Simulation summary

rVV10 run on rhombohedral CBrN in No. 160 finished: mh* (harmonic average over directions) = 1.572 m₀, Hill-averaged shear modulus GH = 6.88 GPa, Hill-averaged Young's modulus = 17.71 GPa, elastic constant C11 = 15.79 GPa, elastic constant C12 = 6.17 GPa
HSE06+D3(BJ) run on trigonal TaPtSe₄ in No. 164, P-3m1 order with 50% unlike pairs (remark: doubtful: it includes the strain energy of another functional's geometry) finished: enthalpy of formation = -0.54 eV/atom